Simulation summary

r2SCAN run on orthorhombic Rh2Pd3Pt3 in Pmmm finished: states at the Fermi level = 1.32 per eV per atom
r2SCAN run on tetragonal LaEuPd4Si4 in P4/mmm finished: states at the Fermi level = 0.64 per eV per atom
r2SCAN run on monoclinic Y6BiSe3S2 in C2/m finished: states at the Fermi level = 0.44 per eV per atom
r2SCAN run on hexagonal Pt3Sn in P63/mmc finished: states at the Fermi level = 0.47 per eV per atom
r2SCAN+rVV10 run on cubic Sr6Si2ON in Fm-3m finished: states at the Fermi level = 0.55 per eV per atom
r2SCAN+rVV10 run on NiRhSb6 in C2/m finished: states at the Fermi level = 0.36 per eV per atom
r2SCAN run on tetragonal La2Ir3PdSb4 in P-4m2 finished: states at the Fermi level = 0.60 per eV per atom
r2SCAN+rVV10 run on monoclinic Zr4CTe5 in C2/m finished: states at the Fermi level = 0.53 per eV per atom
r2SCAN run on Hf4Ga3 in P6/mmm finished: states at the Fermi level = 0.28 per eV per atom
r2SCAN run on Sc2TaAg in P4/mmm finished: states at the Fermi level = 0.99 per eV per atom
r2SCAN run on La3IrSn3 in C2/m finished: states at the Fermi level = 0.62 per eV per atom
r2SCAN run on cubic Ga3Sn in Fm-3m finished: states at the Fermi level = 0.45 per eV per atom